Calculated properties

crystal, symmetry, theory, remark, result
Y₂Hf₂N₃, "C2/m, monoclinic", DFT-r2SCAN, -, minimum matching area on ZnO(0001) within 2% lattice mismatch 118 Å²; lattice mismatch strain with the ZnO(0001) substrate at the best simple match 4.0 %
Pb(111)/single-layer MoS₂ junction, -, r2SCAN+rVV10, -, unrelaxed interfacial cleavage energy 0.448 J m⁻²; sheet-to-surface distance 3.23 Å; work function Φ of the contact 3.85 eV; vacuum level shift on adding the 2D layer 0.690 eV
tetragonal CoPt(001)/tetragonal BaO₂(001) interface, -, r2SCAN+rVV10, this method failed a lab check: work of separation, work of separation (WoS) 2.83 J m⁻²
orthorhombic PbCl₂(100)/cubic Ge(100) interface, -, r2SCAN+rVV10, -, work of separation (WoS) 0.693 J m⁻²; shortest nearest-neighbour distance across the interface 2.27 Å; interface dipole potential step ΔV 1.12 eV
InP₀.₁₂₅As₀.₈₇₅/InP₀.₅As₀.₅ on a (001) InP substrate, -, HSE06+SOC, -, conduction band offset (second layer relative to the first layer) 0.177 eV; valence band offset (first layer relative to the second layer) 0.210 eV; calculated Eg(first layer) 0.447 eV; calculated Eg(second layer) 0.834 eV
cubic BAs(110) contacted by hexagonal Ti₂AlC(0001), -, r2SCAN+rVV10 with HSE06 band edges, this method failed a lab check: a barrier's change between two metals on one substrate, Schottky barrier to the conduction band 1.17 eV; Schottky barrier to the valence band 0.582 eV
cubic BeS(110)/cubic GaP(110) interface, -, r2SCAN+rVV10, -, work of separation (WoS) 0.206 J m⁻²; shortest nearest-neighbour distance across the interface 2.19 Å; interface dipole potential step ΔV -0.136 eV
"cubic LaPb₃(110)/cubic C(110) interface, lattice match 2", -, r2SCAN+rVV10, -, shortest nearest-neighbour distance across the interface 2.44 Å
α-Ti₂Se(100)/tetragonal Nb₃Si₂(100) interface, -, r2SCAN+rVV10, -, work of separation (WoS) 3.49 J m⁻²; shortest nearest-neighbour distance across the interface 2.38 Å; contact potential difference Φ(film) − Φ(substrate) 0.442 eV
tetragonal Sn(100)/rhombohedral BaTiO₃(112̄0) interface, -, r2SCAN+rVV10, this method failed a lab check: work of separation, work of separation (WoS) 0.673 J m⁻²
cubic RbI(100)/cubic BaSnO₃(100), -, r2SCAN+rVV10 with HSE06 band edges, -, valence band offset (film relative to the substrate) 0.610 eV; conduction band offset (film relative to the substrate) 2.63 eV
"A-type Nd₂O₃(011̄1)/hexagonal MoSe₂(0001) interface, lattice match 2", -, r2SCAN+rVV10, -, work of separation (WoS) 0.398 J m⁻²; shortest nearest-neighbour distance across the interface 2.79 Å; interface dipole potential step ΔV -0.140 eV
"chalcopyrite MgGeP₂(100) contacted by fcc Al(110), lattice match 3", -, r2SCAN+rVV10 with HSE06 band edges, this method failed a lab check: a barrier's change between two metals on one substrate, Schottky barrier to the conduction band 1.30 eV; Schottky barrier to the valence band 0.782 eV
orthorhombic Si₂N₂O(010)/SiO₂(101) [P4₁2₁2], -, r2SCAN+rVV10 with HSE06 band edges, -, valence band offset (film relative to the substrate) 1.66 eV; conduction band offset (film relative to the substrate) 0.756 eV
C15 HfMo₂(100)/tetragonal HfO₂(100) interface, -, r2SCAN+rVV10, -, shortest nearest-neighbour distance across the interface 1.98 Å; interface dipole potential step ΔV 0.706 eV
orthorhombic ScAlN₂(100) [wurtzite (11-20)] contacted by orthorhombic Ag₃Sn(001), -, r2SCAN+rVV10 with HSE06 band edges, this method failed a lab check: a barrier's change between two metals on one substrate, Schottky barrier to the conduction band 2.61 eV; Schottky barrier to the valence band 1.60 eV
trigonal Ti₃O(0001)/cubic GaSb(111)A interface, -, r2SCAN+rVV10, this method failed a lab check: work of separation, work of separation (WoS) 2.80 J m⁻²
"F-43m ScNiSb(110) on Fd-3m Si(110), fit 2", -, r2SCAN+rVV10, -, work of separation (WoS) 2.25 J m⁻²; shortest nearest-neighbour distance across the interface 2.35 Å; interface dipole potential step ΔV -1.14 eV
"sillenite Bi₁₂SiO₂₀(100)/rhombohedral B(011̄2), lattice match 2", -, r2SCAN+rVV10 with HSE06 band edges, -, valence band offset (film relative to the substrate) -2.40 eV; conduction band offset (film relative to the substrate) -1.08 eV
cubic MgTe₂(100) contacted by cubic LaNi₂(100), -, r2SCAN+rVV10 with HSE06 band edges, this method failed a lab check: a barrier's change between two metals on one substrate, Schottky barrier to the conduction band 0.357 eV; Schottky barrier to the valence band 1.38 eV
hexagonal MoSe₂(0001)/rhombohedral RbLuO₂(0001), -, r2SCAN+rVV10 with HSE06 band edges, -, valence band offset (film relative to the substrate) -0.479 eV; conduction band offset (film relative to the substrate) -4.25 eV
tetragonal MnO₂(101)/tetragonal SrAu₂O₄(110) interface, -, r2SCAN+rVV10, -, work of separation (WoS) 2.12 J m⁻²; shortest nearest-neighbour distance across the interface 1.85 Å; interface dipole potential step ΔV 1.37 eV
hexagonal MoSe₂(0001) contacted by orthorhombic Cr₃C₂(100), -, r2SCAN+rVV10 with HSE06 band edges, this method failed a lab check: a barrier's change between two metals on one substrate, Schottky barrier to the conduction band 0.585 eV; Schottky barrier to the valence band 0.816 eV
"rhombohedral RbSmSe₂(0001)/orthorhombic BaBr₂(001) interface, lattice match 2", -, r2SCAN+rVV10, -, work of separation (WoS) 0.403 J m⁻²; shortest nearest-neighbour distance across the interface 3.11 Å; interface dipole potential step ΔV -2.22 eV